formula & symmetry & theory & result \\
\hline
rhombohedral Ce$_3$Pt$_4$ & R-3 & r²SCAN & formation energy from the elements -1.18 eV per atom \\
BaY2O4 & Pnma & r2SCAN+rVV10 & energy separation to the next conduction band at the CBM 0.67 eV; minimum VB1–VB2 splitting over states near the VBM 0.00 eV; minimum eigenvalue of the hole effective-mass tensor 2.57 m₀; m$_h$* along the heaviest direction 5.15 m₀; splitting between the spin-up and spin-down valence band maxima 0.00 eV; energy separation between the highest and second-highest valence bands at the VBM k-point 0.04 eV \\